Simulation summary

Task: estimate the r2SCAN+rVV10 on rescaled PBEsol geometries result for the step along [011] on the Al-ended (100) surface of AlNi (space group No. 221) (from the stepped (6 -1 1) surface with 12.2 Å wide terraces, unreconstructed steps one layer high, edge termination most favoured by PBEsol at the middle of the chemical potential range, with 7-coordinate Al as its most undercoordinated atom, 1 Al missing per step period compared with the crystal and its terraces) (remark: this method missed its lab check).
Answer: step formation energy per period (chemical potentials midway between the pure elements' limits) 440 meV, step formation energy per length (chemical potentials midway between the pure elements' limits) 109.0 meV/Å, step formation energy per period (Ni-rich, at pure Ni's chemical potential) -248 meV and step formation energy per period (Al-rich, at pure Al's chemical potential) 1129 meV